Formula	Symmetry	System	Method	Result
L21 NbRu2Al	-	+1% uniaxial strain parallel to [111]	PBEsol+DMFT	largest local d moment surviving at long times in the paramagnet 0.076 μB; largest equal-time local magnetic moment of any d shell 1.651 μB
ZrPtGa2	Cmcm	-	WC	DOS within ~0.4 eV of EF 0.422 states/eV per atom